Simulation summary

crystal, symmetry, case, method, remark, result
reaction Rh(MeCp)(chd)* + O* → Rh(cyclo[CH2CHCHCHCHCH])(MeCp)* + OH* on Rh(211) precovered with 7.9 O per nm², -, "1.78 nm² cell, chd: 1,3-cyclohexadiene", r2SCAN+rVV10//rev-vdW-DF2, "the same calculation in rev-vdW-DF2 missed its lab check on clean surfaces' barriers; the layer rearranges into a higher form than its reference, and a lower one may exist; the slab's lower magnetic state isn't used; it binds differently on the clean surface; the clean surface's cell may differ in width", difference in gas-referenced transition-state energy between the covered and clean surfaces (covered − clean) 2.46 eV
"amorphous multicomponent oxide with In, Ga and Zn cations in a mole ratio of 1:4:1", -, "Ga atom (bonded to 5 O; to 6 O without the defect; 3.14 Å from the defect) at interstitial H (charge +1; as a hydroxyl; nearest metals Ga at 2.3 Å, Ga at 2.4 Å, Ga at 2.7 Å, Ga at 3.0 Å and Ga at 3.0 Å)", HSE06 on r2SCAN geometries, such values missed their lab check; a learned potential made the glass, C_Q(⁷¹Ga) 21.8 MHz
"InGaZnO₄ (amorphous, surface OH: 6.9 nm⁻²)", -, "band of the bend of OH bonded to two Zn (the higher in wavenumber of 2 such; one mode per cell) at the reacting site before the step O-H* + Si(OEt)4 → O-Si(OEt)3* + EtOH, A_cell = 1.2 nm²", rev-vdW-DF2, "not checked against measurements; one small patch, and a learned potential made the glass", "infrared intensity I⊥ (per cell, field perpendicular to the surface plane) 2.0 km/mol"
wurtzite AlN, P63mc, "S on N's site next to Zn on Al's site, charge +1, spin 1/2, about Cs symmetry, nucleus: Al with 4 N at 1.89 Å, 2.87 Å from the atom with the most spin", HSE06, -, ²⁷Al quadrupolar coupling constant 1.03 MHz; EFG asymmetry (Vxx − Vyy)/Vzz 0.22; local spin population from Voronoi analysis -0.003 electrons; PAW-sphere s spin population of the atom 0.001 electrons; p-orbital spin population in the atom's PAW sphere -0.001 electrons; integrated d spin density inside the atomic PAW sphere -0.001 electrons
SiO₂-covered GaN(11̄00), -, "O vacancy (charge +2; 4.3 Å into the amorphous SiO2 from the interface; nearest its centre are O at 2.3 Å, O at 2.6 Å and O at 2.6 Å) in a stack", PBEsol on HSE06 geometries, atoms' shifts narrowly missed their lab check; one small model of the interface, "initial-state contribution to the defect-induced Si 2p binding-energy shift ΔEB of an individual atom 3.4 Å from the defect center (algebraically lower of 2 distinct shifts at that distance) 1.07 eV; initial-state ΔBE(Si 2p) due to the defect (single atom, higher ΔBE of 2 site types 3.4 Å from defect center) 1.66 eV; defect-induced initial-state Si 2p CLS of a single atom at 3.5 Å from the centre of the defect 1.20 eV; defect-induced initial-state O 1s CLS of a single atom at 3.6 Å from the centre of the defect 1.23 eV; defect-induced initial-state Si 2p CLS of a single atom at 3.7 Å from the centre of the defect 0.84 eV"
amorphous Ga-Zn-O with Ga:Zn = 1:5, -, "Zn atom (bonded to 3 O; to 4 O without the defect; 2.27 Å from the defect) at an O vacancy (charge +2; the missing O was bonded to 4 Zn; nearest metals Zn at 2.3 Å, Zn at 2.4 Å, Zn at 2.6 Å, Zn at 3.3 Å and Zn at 3.4 Å)", r2SCAN, such values missed their lab check; a learned potential made the glass, ⁶⁷Zn NMR quadrupolar coupling parameter C_Q 54.3 MHz; electric-field-gradient (EFG) asymmetry η 0.06
the aqueous oxidation of the Si-Si bond of SiF3-SiH(SiH3)2 (a cluster model of silicon) by HO2⁻, -, "3 further explicit waters, etchant at 1 mol/L, an alternative to the lowest path found, multistep oxidation", PBE0-D3(BJ)/SMD//B3LYP-D4, "this method missed its lab check; rough, as a constrained structure stands in for a saddle", Gibbs free energy of activation ΔG‡ at 25 °C for the greatest climb from the reactants or any previously reached minimum 37.2 kJ/mol
OH-covered a-SiO₂ with 4.1 OH sites per nm², -, "reaction O-H* + SiMe2Cl2 → O-SiMe2Cl* + HCl (first ligand exchange), lateral cell size 1.45 nm²", transition-state theory on rev-vdW-DF2//r2SCAN+rVV10, r2SCAN+rVV10 missed its lab check on barriers; one patch of a glass that a learned potential made, log10(k/s⁻¹) from the adsorbed state at 300 °C 0.5; log10(k/s⁻¹) from the adsorbed state at 400 °C 2.1
amorphous In-Ga-O with In:Ga = 3:1, -, "O atom (neighbours In at 2.03 Å (which has 4 O), In at 2.11 Å (5 O), In at 2.13 Å (6 O); 3.08 Å from the defect) at an O vacancy (charge +2; the missing O was bonded to 2 In and 1 Ga; nearest metals Ga at 2.0 Å, In at 2.5 Å, In at 3.0 Å, In at 3.2 Å and Ga at 3.4 Å)", LAK ΔSCF on r2SCAN geometries, "not checked against measurements; a learned potential made the glass; includes a lasting rearrangement of the glass; without the cell's charged background, about 0.2 eV higher per unit of positive charge", "O 1s chemical shift in binding energy, referenced to the average of all O sites in the defect-free film -0.38 eV"
gaseous MoCp, -, name: (cyclopentadienyl)molybdenum, binary-encounter-Bethe (BEB) theory on Hartree-Fock orbitals with an ωB97M-V threshold, not checked against measurements, "kiz (Maxwellian, Te = 2 eV) 2.2e-15 m³/s"
hydrolytic Si–O scission by H₃O⁺(aq) in SiF₃-OPO(OH)₂ (PSG cluster model), -, "associative attack at 1 molar etchant, with 3 more water molecules included explicitly", r2SCAN-D4/SMD//B3LYP-D4, "this method missed its lab check; probably too high, as the hydronium must stay beside the bond", "relative Gibbs energy of intermediate 1 (adduct, 25 °C, separated reactants = 0) -0.4 kJ/mol"
OsAl, "Pm3̄m, no. 221", "free-standing (100) nanofilm (thickness 1.05 nm), thickness 7 atomic layers, two Al-terminated surfaces, T = 300 K, I ∥ [011]", RPBE on rescaled r2SCAN geometries, not checked against measurements, ballistic conductance per unit width for a Fermi level shift of -0.2 eV 12.9 G₀/nm; ballistic conductance per unit width for a Fermi level shift of -0.1 eV 12.9 G₀/nm; ballistic conductance per unit width for a Fermi level shift of +0.1 eV 10.1 G₀/nm; ballistic conductance per unit width for a Fermi level shift of +0.2 eV 7.71 G₀/nm
"bare, unpassivated amorphous Al₂O₃", -, "Cl atom (bonded to Al, and to Al of the surface; Cl-Al 2.61 Å, Cl-surface Al 2.18 Å) of intact adsorbed AlCl3, surface coverage 0.90 nm⁻²", HSE06 ΔSCF on r2SCAN+rVV10 geometries, "not checked against measurements; one small patch, and a learned potential made the glass; partly dissociated, with a bond stretched by over 18%; a bond of the surface opens", "EB(Cl 2p3/2) − EB(Cl 2p3/2, Cl bonded to Al in AlCl₃ gas) -0.93 eV"
bare GaAs(110) surface, -, "C atom (bonded to 3 H and N; one of 2 alike) of intact adsorbed HNMe2, surface coverage 0.74 nm⁻²", PBEsol ΔSCF on r2SCAN+rVV10 geometries, "its lab check passed, but had no case like this", binding energy Eb of the carbon 1s level with respect to the vacuum level of the surface without adsorbates (calibrated to one measured line) 291.05 eV
metal-ferroelectric-metal stack of (111)-oriented Pca2_1 Hf₀.₅Zr₀.₅O₂ and Rh(111) electrodes at zero bias, -, "6 cation planes thick, ordered alloy, fcc Rh strained to fit the film, abrupt single-domain model, polarization counted from cubic fluorite, with 1/2 O removed and 1/2 N added for each outermost cation at its top interface", PBEsol on r2SCAN+rVV10 geometries, "not checked against measurements; such voltages were far off in lab checks, mostly with the wrong sign", "top-minus-bottom electron barrier asymmetry at D = 0, expressed as a voltage -0.26 V"
fluorinated In₂O₃(111) surface of the bixbyite phase at a F coverage of 3.4 nm⁻², -, "ligand transfer F* + HBr → Br* + HF, which hands Br to a top In atom (originally bonded to 3 O and 3 F), A = 1.78 nm² per surface cell", r2SCAN+rVV10, -, "d_Br-In (new bond, product) 2.75 angstrom"
"aqueous oxidation of the Si-C bond in SiF₃-CH₂SiH₃, a cluster model of SiC or SiCO, by the HO₂⁻ anion", -, "3 additional explicit water molecules, 1 M etchant, stepwise oxidation", ωB97M-V/SMD//B3LYP-D4, "this method missed its lab check; probably too high, as this functional overestimates saddles with a long O-O bond", "electronic energy of the third transition state relative to the separated reactants (C-O forms, Si-C breaks, O-O breaks and H transfer) 10.4 kJ/mol"
C-decorated Σ5(001) twist GB in fcc-Ir, -, 1.35 solute atoms/nm², PBEsol, the same calculation in r2SCAN missed its lab check, "segregation energy at the most stable site, relative to the most stable site in bulk Ir (negative = bound) -1.06 eV"
short-circuited Pt(111)/wurtzite AlN(0001)/Pt(111) capacitor, -, "8 cation planes thick, fcc Pt strained to fit the film, single domain, with 1/3 F added for each outermost cation at its top interface, polarized away from the top interface", RPBE on r2SCAN+rVV10 geometries, not checked against measurements; an interface reacted; an electrode reconstructed in the reference capacitor; includes any change in the interface's reconstruction, "energy change from the stoichiometric interface (relative to F2 at 0 K, uncorrected) -1.27 eV per F added"
additional Sb atom in phosphosilicate glass (PSG) containing one P atom for every eight Si atoms, -, "charge q = 0, average of all cells", DD-PBE0 on r2SCAN geometries, not checked against measurements; the glass is a bond-switching model; a lower path may be missing, overall barrier to travel 10 Å from the most stable position 2.16 eV
a-GeSe, -, "reaction Ge-Ge + H2S → Ge-SH + H-Ge of one molecule with one Ge-Ge bond, at one 2.72 Å bond picked as typical, with the attacked Ge bonded to 2 Se and 1 Ge, and the leaving Ge to 2 Se and 2 Ge at angles of 114°, 115° and 127° to the bond, before the molecule comes", r2SCAN+rVV10, a learned potential made the glass, net Bader charge of the germanium atom under attack 0.58 e; net atomic charge of the leaving Ge from Bader analysis 0.46 e
single interstitial Ta atom in a-SiO₂, -, "charge q = +1, average of all cells", r2SCAN, this method missed its lab check; a learned potential made the glass; a lower path may be missing; an electronic state is unsure, overall barrier to travel 10 Å from the most stable position 3.61 eV
"amorphous multicomponent oxide with In, Ga and Zn cations in a mole ratio of 3:2:1", -, "O atom (bonded to 2 In and 1 Ga; 3.13 Å from the defect) at an O vacancy holding one H (charge +1; as H on metal; the missing O was bonded to 2 In and 1 Ga; nearest metals In at 1.9 Å, In at 2.1 Å, Ga at 2.7 Å, Ga at 3.1 Å and Ga at 3.4 Å)", HSE06 on r2SCAN geometries, such values missed their lab check; a learned potential made the glass, ¹⁷O quadrupole coupling constant (C_Q) 3.89 MHz
HfO2, -, "recoiling O atom, monoclinic baddeleyite structure, axes a < b < c, β = 99°, bonded to 3 Hf, 192-atom cell at 0 K, kicked about 3° off [010], 40° from pointing at a bonded neighbour, on a line that passes 1.2 Å from the O atom 2.5 Å ahead, one trajectory after a recoil of 22.6 eV", RPBE on r2SCAN geometries, not checked against measurements, trajectory maximum of E_pot − E_pot(perfect crystal) 15.51 eV
gaseous PhNMe2, -, "name: N,N-dimethylaniline", G0W0@ωB97X-D3(BJ)//ωB97X-D3(BJ), -, "binding energy of occupied level 1, counted from the highest, with levels of like energy grouped 7.4 eV; binding energy of occupied level 2, counted from the highest, with levels of like energy grouped 9.0 eV; binding energy of occupied level 3, counted from the highest, with levels of like energy grouped 10.2 eV; binding energy of occupied level 4, counted from the highest, with levels of like energy grouped 11.8 eV; binding energy of occupied level 5, counted from the highest, with levels of like energy grouped 12.4 eV; binding energy of occupied level 6, counted from the highest, with levels of like energy grouped 12.4 eV"
"freestanding Hf₀.₅Zr₀.₅O₂ membrane with (100) faces and 3 cation layers, derived from the tetragonal P42/nmc polymorph", -, "hkl relative to a 3.6 Å × 3.6 Å × 5.2 Å cell, alternating Hf and Zr cation planes, unpassivated", r2SCAN+rVV10, "not checked against measurements; the film left that phase as it relaxed, and what it became depends on the search", abs. face-to-face vacuum-level offset 0.43 eV
interstitial Ga near the interface of amorphous Al2O3 on amorphous InGa3Zn2O8, -, "5.2 Å into the amorphous Al2O3 from interface 2, bonded to 4 O at charge +3, bonded to 1 O at charge +1", TASK, one site in one model; shallow levels aren't counted, stable charge state at the VBM of amorphous InGa₃Zn₂O₈ 3 e; thermodynamically stable charge state for EF at the a-InGa₃Zn₂O₈ CBM 1 e
reaction Si3H8* → SiH3SiH2* + SiH3* on Si-terminated tetragonal MoSi2(112) precovered with 3.6 (Cp) per nm², -, lateral cell area: 1.65 nm², rev-vdW-DF2, "this method missed its lab check on clean surfaces' barriers; the barrier may be too high, as the path starts above the reactants' lowest state; the layer rearranges into a higher form than its reference, and a lower one may exist; the search may have missed a lower arrangement of the layer; the clean surface's cell may differ in width", difference in gas-referenced transition-state energy between the covered and clean surfaces (covered − clean) 1.26 eV
reaction Ni(CH2CHCH2)(Cp)* → Ni(cyclo[CCHCHCHCH])(CH2CHCH2)* + H* on Ni-terminated δ-Ni2Si(100) (axes b < a < c) precovered with 7.6 H per nm², -, lateral cell area: 1.05 nm², rev-vdW-DF2, "the layer rearranges into a higher form than its reference, and a lower one may exist; DFT didn't follow the whole path", d(C–H) at the transition state for the bond being cleaved 1.87 angstrom; modulus of the imaginary harmonic frequency of the transition structure on a rigid slab 556 cm⁻¹; net Bader charge of the adsorbate at the transition state -0.55 e; change in forward activation energy on including zero-point energy -0.16 eV
"(Mg, Si) co-doped layered hexagonal AlN with 8.33% Mg and 8.33% Si on the cation sites, layers held flat", -, "film constrained in plane to the (0001) net of the wurtzite phase, equibiaxial strain +1%, alloy modeled by one Al₄₀Mg₄Si₄N₄₈ SQS", HSE06 on r2SCAN+rVV10 geometries, this method missed its lab check, calculated bandgap (counting any defect levels) 4.53 eV
amorphous In-Ga-O with In:Ga = 1:2, -, "O atom (bonded to 3 In; 3.99 Å from the defect) at interstitial H (charge +1; as a hydroxyl; nearest metals Ga at 2.4 Å, In at 2.8 Å, Ga at 2.8 Å, In at 3.0 Å and Ga at 3.1 Å)", r2SCAN, "not checked against measurements; a learned potential made the glass; without the cell's charged background, about 0.2 eV higher per unit of positive charge; with the core hole its sign may differ", "initial-state O 1s binding energy relative to the average for oxygen in the defect-free film 0.25 eV; initial-state contribution to the O 1s binding energy shift, referenced to the same atom with no defect present 0.07 eV"
m-zirconium oxide, -, "point defect Ir_Zr, charge +2, spin 3/2, about C1 symmetry, nucleus: O with 1 Ir at 1.87 Å and 2 Zr at 2.18 to 2.25 Å, 1.87 Å from the atom with the most spin", PBEsol on HSE06 geometries, -, isotropic hyperfine interaction with the oxygen-17 nucleus -4.50 MHz; electron–nuclear dipolar coupling constant T for ¹⁷O (A∥ = A_iso + 2T) 7.33 MHz; CQ(¹⁷O) -4.62 MHz; local spin population from Voronoi analysis 0.281 electrons